Computed values

We ran the study of a defect (r2SCAN, against HSE06's band edges) on Mg_Al in ordered Ga0.875Al0.125P (F-43m) and found that its mid-gap defect formation energy in the most favourable chemical-potential limit is 0.51 eV and its defect formation energy at mid-gap on the lowest-energy site under the most favorable growth conditions is 0.51 eV.
When a (001) slab of Li8Hg (I4/mmm) is calculated with r2SCAN, the surface energy per unit area is 0.53 J/m².
We ran r2SCAN on Ag2CuPSe4 (P1) (without spin polarization) and found that its formation energy from the elements is -0.17 eV atom⁻¹.
We ran r2SCAN+rVV10 on the (130) surface of Ti4CN2 (Cmcm) and found that its surface energy per unit area is 2.34 J/m².
We ran r2SCAN+rVV10 on SrMg2N2 (P-3m1) and found that its density ρ is 3.84 g/cc, its energy relative to competing phases is -41 meV/atom and its energy of cohesion is 3.96 eV atom⁻¹.
When Al2SeS2 (I41md) is calculated with r2SCAN, the formation energy from the elements is -1.17 eV atom⁻¹.
When a (100) slab of CaZn2Si2 (C2/m) is calculated with r2SCAN+rVV10, the surface energy per unit area is 0.93 J/m².
When Ba2Ta2O7 (Immm) is calculated with r2SCAN+rVV10, the formation energy from the elements is -3.35 eV atom⁻¹.